Calculated properties

1. AgZn4Pd2AuO8 in Pmmm, #47, temperature: 300: Boltzmann equation in r2SCAN mean lattice thermal conductivity at 300 K by the Boltzmann equation in r2SCAN 11.94 W/(m K), lattice thermal conductivity in r2SCAN at 300 K in the worst direction 6.41 W/(m K), ratio of the lattice thermal conductivity in r2SCAN at 300 K in the best direction to that in the worst 3.3, mean width of the phonons, as a share of their frequency, in r2SCAN at 300 K 1.1 %, share of the lattice thermal conductivity that is tunnelling between modes at 300 K by the Boltzmann equation in r2SCAN 2.05 %
2. BaGa2Si2As2 in R-3m: r2SCAN+rVV10 shear modulus 47 GPa, Young's modulus 115 GPa